TaNb3O8 (Cmmm), (010) surface, 3.5 Å film by DFT-PBE => surface energy 1.17 J/m2
Mg2AsCl (R3m), (11-20) surface, 4.4 Å film by LAK (remark: doubtful: it includes the strain energy of another functional's geometry) => surface energy 0.35 J/m2
(010) ordered NiGe₀.₅Si₀.₅ surface (P2₁/m, monoclinic), t_film = 6.8 Å by DFT-PBEsol (remark: doubtful: it includes the strain energy of another functional's geometry) => surface energy 1.85 J/m2
(100) MnP-type molybdenum monoarsenide surface, t_film = 12.1 Å by SevenNet-l3i5 (machine-learned potential) => surface energy 1.82 J/m2
rock-salt BaO (Fm-3m), (110) surface, 6.0 Å film by DFT-PBEsol (remark: doubtful: it includes the strain energy of another functional's geometry) => surface energy 1.04 J/m2
(111) fcc cobalt metal surface, t_film = 12.0 Å by SevenNet-l3i5 (machine-learned potential) => surface energy 1.88 J/m2; vs measured: Co (Fm-3m): mean surface energy 2.282 J/m² (high temperature, near melting point)
(110) fluorite-type Al₂Cu surface (Fm-3m, cubic), t_film = 12.3 Å by MACE-MPA-0 (machine-learned potential) => surface energy 1.13 J/m2
(110) zinc monoxide surface (F-43m, cubic), t_film = 8.2 Å by DFT-PBE => surface energy 0.88 J/m2
tetragonal LaOCl (P4/nmm), (100) surface, 6.2 Å film by DFT-PBE => surface energy 0.68 J/m2
(010) Ba₂LaNbO₆ surface (C2/m, monoclinic), t_film = 9.2 Å by DFT-PBEsol (remark: doubtful: it includes the strain energy of another functional's geometry) => surface energy 1.20 J/m2
(100) rutile vanadium(IV) oxide surface (P4₂/mnm, tetragonal), t_film = 9.1 Å by RPBE (remark: doubtful: it includes the strain energy of another functional's geometry) => surface energy 0.28 J/m2
rock-salt HfC (Fm-3m), (001) surface, 9.3 Å film by SevenNet-0 (machine-learned potential) => surface energy 1.72 J/m2; vs measured: HfC (phase not stated): mean surface energy 1.825 J/m² (1773 K, multiphase equilibrium)